| formula | case | theory | remark | energy of the heaped or upright form less the flat-lying form [eV] |
|---|---|---|---|---|
| 3-atom tantalum nucleus on the clean AlN(10-10) surface | unreacted with the surface | rev-vdW-DF2 | the same calculation in r2SCAN+rVV10 missed its lab check; the flat form isn't level | 1.59 |
| In cluster with 4 atoms on Co(0001) | unreacted with the surface | r2SCAN+rVV10 | this method missed its lab check | 0.90 |
| 2-atom Ni cluster on hydroxylated α-Al2O3(0001), with 15.3 bridging OH per nm² | unreacted with the surface | r2SCAN+rVV10 | this method missed its lab check; may include a change of the surface itself | -0.47 |
| a 4-atom Rh cluster on θ-TaN(0001), with a full layer of NH in the places of the next N | unreacted with the surface | r2SCAN+rVV10 | this method missed its lab check; a lower flat form between the capping groups may have been missed; rests on an intact structure that is metastable against reacting with the surface; the program warned about an electronic state; the slab's magnetism may be an artefact; an idealized termination | -1.70 |
| Cu_3 cluster on α-cristobalite SiO2(101) with 4.9 single silanols per nm² | unreacted with the surface | PBEsol | the same calculation in r2SCAN+rVV10 missed its lab check; may include a change of the surface itself | 0.12 |
| 6-atom silver nucleus on the clean MgO(100) surface | unreacted with the surface | rev-vdW-DF2 | the same calculation in r2SCAN+rVV10 missed its lab check | 0.07 |
| Au cluster with 5 atoms on Ir(111) | unreacted with the surface | PBEsol | the same calculation in r2SCAN+rVV10 missed its lab check | 0.32 |
| a 4-atom Ta cluster on Al(111) | unreacted with the surface | r2SCAN+rVV10 in VASP | this method missed its lab check; rests on an intact structure that is metastable against reacting with the surface | 0.91 |
| platinum cluster (n = 5) on a graphene support | unreacted with the surface | r2SCAN+rVV10 | this method missed its lab check; the flat form may be barely stable, or a saddle | -1.81 |
| 5-atom silver cluster supported on bare β-Mo2N(001) | unreacted with the surface | r2SCAN+rVV10 | this method missed its lab check; the slab's magnetism may be an artefact | 1.69 |
| a 5-atom Sn cluster on Mo(110) | unreacted with the surface | RPBE | the same calculation in r2SCAN+rVV10 missed its lab check | 1.04 |
| W4 adsorbed on single-layer 1T-PtSe2 | unreacted with the surface | r2SCAN+rVV10 | this method missed its lab check; rests on an intact structure that is metastable against reacting with the surface; the flat form isn't level | -0.75 |
| a 5-atom Ir cluster on bare α-MoO3(010) | unreacted with the surface | PBEsol | the same calculation in r2SCAN+rVV10 missed its lab check; the flat form isn't level | -0.66 |
| 6-atom copper nucleus on the clean TiC(100) surface | unreacted with the surface | r2SCAN+rVV10 | this method missed its lab check | 0.23 |
| Ag cluster with 5 atoms on Cu(100) | unreacted with the surface | RPBE | the same calculation in r2SCAN+rVV10 missed its lab check; a larger cell may hold a lower, longer shape | 0.47 |
| a 6-atom Bi cluster on Ru(0001) | unreacted with the surface | PBEsol | the same calculation in r2SCAN+rVV10 missed its lab check; a larger cell may hold a lower, longer shape | 5.11 |